DFT results

Within MACE-MPA-0+D3(BJ) (machine-learned potential), Ba$_2$Bi$_2$O$_5$ (space group P2$_1$/c, #14) (remark: without LO-TO splitting) is found to have a highest-frequency Γ mode without LO–TO splitting of 570 cm-1. PbSb2S4 (space group R-3m) was studied in r²SCAN+rVV10 (remark: without LO-TO splitting), where its highest-frequency Γ mode without LO–TO splitting equals 275 cm-1. Within DFT-PBEsol, Ta2PtCu3 (space group R-3m) (remark: without LO-TO splitting) is found to have a highest-frequency Γ mode without LO–TO splitting of 354 cm-1. Pb$_2$ZnSn$_3$Se$_6$ (space group C2/m, #12) (fixed Pb$_2$CdSn$_3$Se$_6$ cell) was studied in DFT-r2SCAN (remark: without LO-TO splitting), where its highest-frequency Γ mode without LO–TO splitting equals 250 cm-1. Within HSEsol, L12 TiPd$_3$ (space group Pm$\bar{3}$m, #221) (biaxially strained by +2% in the (001) plane) (remark: without LO-TO splitting) is found to have a highest-frequency Γ mode without LO–TO splitting of 225 cm-1. BeZn3S4 (space group I-42m) was studied in PET-OMat-S (machine-learned potential) (remark: without LO-TO splitting), where its highest-frequency Γ mode without LO–TO splitting equals 505 cm-1. RbCdCl$_3$ (space group P6$_3$/mmc, #194) (biaxially strained by -1.5% in the (10$\bar{1}$0) plane) was studied in PET-OMat-S (machine-learned potential) (remark: without LO-TO splitting), where its highest-frequency Γ mode without LO–TO splitting equals 245 cm-1. Within DFT-r2SCAN, Ag2SiSe3 (space group P21/c) (-1.2% uniaxial strain along [010]) (remark: without LO-TO splitting) is found to have a highest-frequency Γ mode without LO–TO splitting of 462 cm-1.